Calculated properties

Q: What does DFT-r2SCAN give for an O atom (bonded to 3 In; 3.34 Å from the defect) at an O vacancy (charge 0; the missing O was bonded to 4 In; nearest metals In at 1.7 Å, In at 1.9 Å, In at 2.1 Å, In at 2.6 Å and Zn at 3.2 Å) in In-Ga-Zn oxide (amorphous, 5:1:3 metal atomic ratio) (remark: not checked against measurements; a learned potential made the glass; it may ionize in a larger cell; with the core hole its sign may differ)?
A: The initial-state O 1s core-level shift (CLS) from the mean O binding energy in the defect-free film is -0.45 eV and the defect-induced initial-state shift in the O 1s binding energy of the same atom is -0.08 eV.

Task: estimate the BEEF-vdW on rev-vdW-DF2 geometries result for an ordered monolayer of the carboxylic acid C9H18O2 (R-COOH → RCOO* + ½ H2, R = octyl) on bare Cu(100) surface (remark: not checked against measurements; a small difference, which magnifies errors).
Answer: ΔE_rxn per additional molecule for a coverage change from 3.94 to 4.51 nm⁻² (exothermic if negative) -1.9 eV and ΔE_rxn per additional molecule for a coverage change from 4.51 to 5.26 nm⁻² (exothermic if negative) -0.5 eV